{"formula": "4H-silicon carbide", "sg": "P6₃mc", "case": "Ga_Si-Hᵢ associate, Si_k site, net magnetic moment 1 μB when the charge is -1 and 0 μB when it is -2", "xc": "HISS", "remark": "one charge is never the lowest (negative U); the pair isn't bound at some charges; such values missed their lab check", "E_em^vert (e⁻ capture, initial q = -1) [eV]": 0.85, "vertical excitation energy from the defect level to the CBM, initial charge state -2 [eV]": 2.55, "vertical luminescence energy for valence-band hole capture, initial defect charge -2 [eV]": 1.13, "E_opt (vertical), hole photoionization to the valence band from charge -1 [eV]": 2.83}